Computed values

Compound & Space group & System & Method & Elastic strain energy [meV atom⁻¹] & Half-trace of the in-plane stress tensor (compression negative) [GPa] \\
\hline
YGaAl2O6 & R32, No. 155 & +3% (0001) biaxial strain, out-of-plane dimension fixed & DFT (PBE) & 24.92 & 12.08 \\